DFT results

According to r²SCAN+rVV10, ZrO2 in the polar orthorhombic Pca2_1 structure with S substituted on 6.25% of the anion sites (stress-free Zr32O60S4 supercell, uniform polarization switching through the Pbcm phase, oxygen passing through the cation planes) (remark: this method missed its lab check; real films switch at far lower fields) has an ideal coercive field from the steepest point of the switching energy profile, forward of 9.0 MV/cm and an intrinsic Ec from the steepest slope of the path (backward) of 8.9 MV/cm.
According to PBEsol, vacancy-compensated Nd-doped Pca2₁ ZrO2, Nd on 6.25% of cation sites and vacancies on 1.56% of O sites (Zr30Nd2O63 SQS (one configuration), (111) film strained biaxially by -2%, collective polarization reversal, anions crossing the cation planes, Pbcm-mediated) (remark: the same calculation in r2SCAN+rVV10 missed its lab check; real films switch at far lower fields) has an ideal coercive field from the steepest point of the switching energy profile, forward of 13.1 MV/cm and an intrinsic Ec from the steepest slope of the path (backward) of 13.2 MV/cm.
According to PBEsol, (Ca, Ti)-codoped w-GaN with Ca on 8.33% and Ti on 8.33% of cation sites (uniform switching path through layered-hexagonal, (0001) film, ε_biax = -2%, one quasirandom Ga40Ca4Ti4N48 cell) (remark: the same calculation in r2SCAN+rVV10 missed its lab check; real films switch at far lower fields) has an ideal coercive field from the steepest point of the switching energy profile, forward of 42.4 MV/cm and an intrinsic Ec from the steepest slope of the path (backward) of 42.5 MV/cm.
According to LDA, polar orthorhombic (Pca21) Hf0.5Zr0.5O2 with Zn on 3.12% of the cation sites and W on 3.12% of the cation sites (stress-free, one quasi-random Hf15Zr15ZnWO64 cell, uniform polarization reversal through the tetragonal structure) (remark: the same calculation in r2SCAN+rVV10 missed its lab check; the tetragonal structure is no minimum here, so the path may pass by others; real films switch at far lower fields) has an ideal coercive field from the steepest point of the switching energy profile, forward of 12.8 MV/cm and an intrinsic Ec from the steepest slope of the path (backward) of 12.6 MV/cm.
At the r²SCAN+rVV10 level, polar orthorhombic (Pca21) HfO2 with Nd on 6.25% of the cation sites and compensating vacancies on 1.56% of the O sites ((111) film at -2% biaxial strain, one quasi-random Hf30Nd2O63 cell, uniform polarization reversal through the tetragonal structure) (remark: this method missed its lab check; real films switch at far lower fields) shows an ideal coercive field from the steepest point of the switching energy profile, forward of 9.7 MV/cm and an intrinsic Ec from the steepest slope of the path (backward) of 8.2 MV/cm.
At the PBEsol level, (Zn, Hf)-codoped w-Al0.75Sc0.25N with Zn on 8.33% and Hf on 8.33% of cation sites (zero external stress, single Al28Sc12Hf4Zn4N48 SQS cell, concerted ferroelectric switching via layered hexagonal geometry) (remark: the same calculation in r2SCAN+rVV10 missed its lab check; real films switch at far lower fields) shows an ideal coercive field from the steepest point of the switching energy profile, forward of 8.0 MV/cm and an intrinsic Ec from the steepest slope of the path (backward) of 7.6 MV/cm.
At the PBEsol level, polar orthorhombic (Pca21) ZrO2 with Be on 3.12% of the cation sites and compensating vacancies on 1.56% of the O sites ((111) film at -2% biaxial strain, one quasi-random Zr31BeO63 cell, uniform polarization reversal with oxygen crossing the cation planes, through Pbcm) (remark: the same calculation in r2SCAN+rVV10 missed its lab check; real films switch at far lower fields) shows an ideal coercive field from the steepest point of the switching energy profile, forward of 18.9 MV/cm and an intrinsic Ec from the steepest slope of the path (backward) of 11.8 MV/cm.
According to PBEsol, wurtzite AlN with Zn on 16.7% of the cation sites and Si on 16.7% of the cation sites ((0001) film at -2% biaxial strain, one quasi-random Al32Zn8Si8N48 cell, uniform polarization reversal through the layered hexagonal structure) (remark: the same calculation in r2SCAN+rVV10 missed its lab check; real films switch at far lower fields) has an ideal coercive field from the steepest point of the switching energy profile, forward of 49.9 MV/cm and an intrinsic Ec from the steepest slope of the path (backward) of 51.4 MV/cm.
According to LDA, w-ZnO:Ca with Ca at 25% of cation sites (uniform switching path through layered-hexagonal, (0001) film, ε_biax = +2%, one quasirandom Zn36Ca12O48 cell) (remark: the same calculation in r2SCAN+rVV10 missed its lab check; real films switch at far lower fields) has an ideal coercive field from the steepest point of the switching energy profile, forward of 15.1 MV/cm and an intrinsic Ec from the steepest slope of the path (backward) of 14.6 MV/cm.
At the r2SCAN level, the polar Pca2₁ phase of ZrO2 with 3.12 cat.% Ga and 3.12 cat.% V (zero stress, one Zr30GaVO64 SQS supercell, coherent switching path through the t-phase) (remark: the same calculation in r2SCAN+rVV10 missed its lab check; real films switch at far lower fields) shows an ideal coercive field from the steepest point of the switching energy profile, forward of 6.9 MV/cm and an intrinsic Ec from the steepest slope of the path (backward) of 5.4 MV/cm.
At the PBEsol level, the polar Pca2₁ phase of HfO2 with 6.25 cat.% Al and 3.12 cat.% Mo (zero stress, one Hf29Al2MoO64 SQS supercell, coherent switching path through the t-phase) (remark: the same calculation in r2SCAN+rVV10 missed its lab check; the tetragonal structure is distorted; real films switch at far lower fields) shows an ideal coercive field from the steepest point of the switching energy profile, forward of 19.1 MV/cm and an intrinsic Ec from the steepest slope of the path (backward) of 11.8 MV/cm.
According to r2SCAN, vacancy-compensated Ca-doped Pca2₁ Hf0.5Zr0.5O2, Ca on 6.25% of cation sites and vacancies on 3.12% of O sites (Hf15Zr15Ca2O62 SQS (one configuration), (001) film strained biaxially by -2%, collective polarization reversal, anions crossing the cation planes, Pbcm-mediated) (remark: the same calculation in r2SCAN+rVV10 missed its lab check; real films switch at far lower fields) has an ideal coercive field from the steepest point of the switching energy profile, forward of 20.3 MV/cm and an intrinsic Ec from the steepest slope of the path (backward) of 20.3 MV/cm.